At the r2SCAN+U fit to orders level, nickel(II) arsenate in #64 (transition: either) shows a Curie-Weiss temperature from energy mapping of -19 K.